Computed values

## α-PbO in P4/nmm, sheet, 1 layer
LDA results
CBM depth below vacuum: 2.33 eV

## ordered Mg0.5Zn0.5Cl2, two-dimensional crystal
LDA results
CBM depth below vacuum: 3.24 eV

## (11-20)-oriented Pb2SnSSe2 surface in #156, 6.5-Å-thick slab
LDA results
CBM depth below vacuum: 4.35 eV

## (11-20)-oriented Zn3GeO4 surface in #160, 8.5-Å-thick slab
PBEsol+D3(BJ) results
CBM depth below vacuum: 4.49 eV

## NaCuSe in P4/nmm, (100) surface, 6.0 Å film
PBEsol results
CBM depth below vacuum: 3.15 eV

## (111)-oriented cubic strontium fluoride surface, 13.5-Å-thick slab
rSCAN results
CBM depth below vacuum: 1.08 eV

## (100)-oriented rutile tin dioxide surface in #136, 11.9-Å-thick slab
HSE06@PBE results
CBM depth below vacuum: 6.33 eV
experiment: SnO2 (P42/mnm): electron affinity 4.8 eV

## TiS2 (titanium disulfide) in #122, (110)-oriented surface, 9.6-Å-thick slab
r2SCAN results
remark: doubtful: the cells may differ in a second way, such as a distortion that only some of them made, so their differences needn't come from the stated change
CBM depth below vacuum: 5.29 eV

## (010)-oriented InGaAl2N4 surface in #8, 8.1-Å-thick slab
PBEsol results
CBM depth below vacuum: 4.02 eV

## PbHgTe2 in #160, two-dimensional crystal, 3L
PW91 results
remark: doubtful
CBM depth below vacuum: 4.72 eV

## PdSeS in Pca21, (100) surface, 8.5 Å film
PBEsol results
CBM depth below vacuum: 5.07 eV

## ordered Mg0.5Cd0.5Cl2 in #12, two-dimensional crystal, 2L
r2SCAN+rVV10 results
CBM depth below vacuum: 3.52 eV

## schiavinatoite (BNbO4), (110)-oriented surface, 8.9-Å-thick slab
PBE0@PBE results
CBM depth below vacuum: 4.12 eV

## ZrS2 (zirconium disulfide) in #164, two-dimensional crystal, 3L
PBE+D3(BJ) results
CBM depth below vacuum: 5.39 eV

## β-gallium selenide in #194, two-dimensional crystal, 2L
r2SCAN results
CBM depth below vacuum: 3.73 eV
experiment: GaSe (phase not stated): electron affinity 3.35 eV

## Sb2Te3 (antimony telluride) in #166, two-dimensional crystal, 3L
r2SCAN results
CBM depth below vacuum: 4.25 eV

## (001)-oriented c-silicon surface, H-passivated thin film, t = 9.6 Å
PBE results
CBM depth below vacuum: 3.79 eV

## Si2N2O (disilicon dinitride oxide) in #36, (010)-oriented surface, 11.0-Å-thick slab
HSE06@PBE results
CBM depth below vacuum: 2.91 eV

## Ga3Se2S in #8, two-dimensional crystal, 1-layer
LDA results
CBM depth below vacuum: 3.92 eV

## (010)-oriented In3PAsSb surface in #44, 4.4-Å-thick slab
HSE06 results
CBM depth below vacuum: 3.46 eV

## AgCoO2 in R-3m, (11-20) surface, 8.5 Å film
r2SCAN0 results
remark: doubtful: the step to a band edge, which was taken from another method's bands, may not hold here
CBM depth below vacuum: 3.12 eV

## Sn2AsBr in Pmn21, sheet, 1 layer
LDA results
CBM depth below vacuum: 4.87 eV

## (010)-oriented cotunnite-type lead fluoride surface, 7.7-Å-thick slab
r2SCAN results
CBM depth below vacuum: 1.97 eV

## (110)-oriented ordered Ge0.5Si0.5O2 surface in #109, 6.5-Å-thick slab
LDA results
CBM depth below vacuum: 5.93 eV